Formula & Space group & System & Method & Remark & Result \\
\hline
m-hafnium dioxide & - & V$_\text{O}$–N$_\text{O}$ pair, charge +3, on the O site with 3 Hf at 2.04 to 2.14 Å, atom: N with 1 O at 1.53 Å and 3 Hf at 2.15 to 2.33 Å, part of the defect & DFT (r2SCAN) & - & Bader charge of N (ground state) -0.96 e \\
SnO2 (P42/mnm) with Ge on 3.12% of the Sn sites (8.6×10²⁰ cm⁻³) & - & periodic array of neutral dopants, at the undoped r2SCAN lattice, no spin-orbit coupling & LAK on r2SCAN geometries & the same calculation in HSE06 missed its lab check & calculated change in the band gap on doping (between the host-like band edges) -0.110 eV \\
near-interfacial V_O defect with one N atom added, a-SiO$_{2}$ on a-InGaZnO$_{4}$, model #2 & - & d$_{int}$ = 5.7 Å (in a-SiO$_{2}$, from interface #1) & HISS & one site in one model; not checked against measurements & passivation reaction energy (negative if exothermic) exchanging atoms with N2 molecules (Fermi level at mid-gap of amorphous InGaZnO4) 0.77 eV; passivation reaction energy (negative if exothermic) from NH3, releasing 3/2 H2 (Fermi level at mid-gap of amorphous InGaZnO4) 2.00 eV \\
amorphous oxide with a metal composition of In:Ga:Zn = 5:1:3 & - & O atom (of a hydroxyl; neighbours Ga at 1.92 Å (which has 4 O), Zn at 2.04 Å (4 O), In at 2.47 Å (6 O); H at 1.002 Å; 1.0 Å from the defect) at interstitial H (charge +1; as a hydroxyl; nearest metals Zn at 2.2 Å, Ga at 2.4 Å, In at 2.5 Å, In at 2.8 Å and In at 2.9 Å) & r2SCAN ΔSCF & a learned potential made the glass; without the cell's charged background, about 0.2 eV higher per unit of positive charge & core-level O 1s binding-energy shift (relative to its element's mean in the defect-free film) 1.44 eV \\
gas-phase reaction Co(MeCp)(C2H4)2 + NH3 → Co(NH2)(C2H4)2 + MeCpH & - & - & ωB97M(2)//PBE0-D3(BJ) & not checked against measurements; far from the other functionals; the products need a change of spin; the barrier from the reactants' complex may be much higher & activation enthalpy at 298 K (one step, from separated reactants) 370.2 kJ/mol \\
amorphous oxide with a metal composition of In:Ga:Zn = 2:1:2 & - & O atom (bonded to 1 Ga and 3 Zn; 3.83 Å from the defect) at interstitial H (charge +1; as a hydroxyl; nearest metals Ga at 2.3 Å, Ga at 2.3 Å, Zn at 2.7 Å, In at 2.8 Å and Zn at 3.0 Å) & HSE06 on r2SCAN geometries & such values missed their lab check; a learned potential made the glass & quadrupole coupling C_Q of ¹⁷O -1.38 MHz \\
Co(cyclo[C(CHCH3)CHCHCHCH])(EtCp) adsorbed on Si-terminated CoSi2(111) & - & - & optB88-vdW//rev-vdW-DF2 & the same calculation in rev-vdW-DF2 missed its lab check & formation energy (against Co(s), CH4(g) and H2(g)) 12.95 eV \\
solid molybdenum formation via MoCl$_{5}$(g) + 5/2 CH$_{3}$CH$_{2}$OH(g) → Mo(s) + 5/2 CH$_{3}$CHO(g) + 5 HCl(g) & - & - & ωB97M(2) with measured sublimation enthalpies & the same calculation in ωB97M-V missed its lab check & reaction enthalpy at 298 K 1.20 eV \\
Ruddlesden-Popper Sr5Ti4O13 & - & (001) film at +0.5% biaxial strain, space group C2/c, the ideal Ruddlesden-Popper cell's axes a ≤ b & DFT (LDA) & the same calculation in PBEsol on the r2SCAN+rVV10 structure missed its lab check & optical permittivity along a 5.87; optical permittivity along b 5.87; optical permittivity along c 5.70 \\
bixbyite indium sesquioxide & Ia$\bar{3}$, cubic & point defect F$_\text{i}$, defect charge -1, conc. 1E20 cm-3, temp. 300 K, relaxation-time approx., w/o free-carrier scattering & HSE06 (partly with r2SCAN force constants) + T-matrix and Boltzmann transport & the same calculation in r2SCAN missed its lab check on dopants that give free carriers; the defect's scattering is probably a little low & phonon frequency (below which 50% of the heat is carried) 1.5 THz; phonon mean free path (below which 50% of the heat is carried) 120 nm \\
amorphous oxide with a metal composition of In:Ga:Zn = 2:3:1 & - & In atom (neighbours O at 2.09, 2.10, 2.10 and 2.25 Å; nearest metal Ga at 3.21 Å; 2.03 Å from the defect) with the most spin in its sphere at an O vacancy holding one H (charge 0; as H on metal; the missing O was bonded to 2 In, 1 Ga and 1 Zn; nearest metals In at 1.9 Å, In at 2.0 Å, In at 2.6 Å, In at 2.8 Å and Ga at 3.4 Å) & HSE06 on r2SCAN geometries & not checked against measurements; a learned potential made the glass; this method's Ga and In couplings were 30 to 70% too small in two measured radicals; the isotropic part lacks core polarization; this form is never the stable one in HSE06 & isotropic ¹¹⁵In hyperfine coupling 2063 MHz; principal ¹¹⁵In hyperfine value (smallest in size) 2012 MHz; principal ¹¹⁵In hyperfine value (middle in size) 2016 MHz; principal ¹¹⁵In hyperfine value (largest in size) 2163 MHz \\
quartz-type germanium oxide & - & point defect As$_\text{O}$ & DFT (r2SCAN) & - & distance from the As atom to its nearest neighbour, O (charge +5) 1.90 Å; displacement of the As atom from the lattice site (charge +5) 1.79 Å; distance from the As atom to its nearest neighbour, O (charge +3) 1.72 Å; displacement of the As atom from the lattice site (charge +3) 1.88 Å; distance from the As atom to its nearest neighbour, O (charge +1) 1.82 Å; displacement of the As atom from the lattice site (charge +1) 1.10 Å \\
α-cristobalite SiO$_{2}$(101) with a single-silanol density of 4.9 nm⁻² & - & band of the O-H stretch of hydrogen-bonded OH bonded to Si (the higher in wavenumber of 2 such; one mode per cell) at the reacting site after the step O-SiH3* + H2O → O-SiH2(OH)* + H2 (earlier: SiH3(NiPr2) binds at O-H and loses NiPr2 as HNiPr2), cell covering 1.6 square nanometres & r2SCAN+rVV10 & such values missed their lab check in r2SCAN+rVV10; the product may have lower forms; rough for a hydrogen-bonded group & anharmonic wavenumber (Morse estimate) 3387 cm-1 \\
Zn_Sn substitutional impurity in free-standing monolayer SnSe with a puckered honeycomb lattice & - & - & dielectric-dependent range-separated hybrid r2SCAN & a charge is only barely stable & most stable charge with Fermi level in mid gap 0.00 e; highest stable charge 2 e; lowest stable charge -2 e \\
the aqueous oxidation of the Si-Si bond of SiH2(SiH3)-SiH3 (a cluster model of silicon) by H2O2 & - & 3 further explicit waters, etchant at 1 mol/L, multistep oxidation & ωB97M-V/SMD//B3LYP-D4 & this method missed its lab check & gas-phase electronic part of the Gibbs energy barrier at 25 °C 67.6 kJ/mol; continuum solvation part of the Gibbs energy barrier at 25 °C 15.2 kJ/mol; zero-point part of the Gibbs energy barrier at 25 °C -1.6 kJ/mol; thermal enthalpy part of the Gibbs energy barrier at 25 °C -2.9 kJ/mol; entropic (-TΔS) part of the Gibbs energy barrier at 25 °C 56.3 kJ/mol \\
amorphous InGaZnO4 & - & O atom (bonded to 1 In, 2 Ga and 1 Zn; 3.39 Å from the defect) at an O vacancy (charge 0; the missing O was bonded to 1 In and 3 Ga; nearest metals Ga at 1.8 Å, Ga at 2.3 Å, Ga at 2.3 Å, In at 2.4 Å and Ga at 3.6 Å) & LAK on r2SCAN geometries & such values missed their lab check; a learned potential made the glass; it may ionize in a larger cell & quadrupole coupling C_Q of ¹⁷O 2.30 MHz \\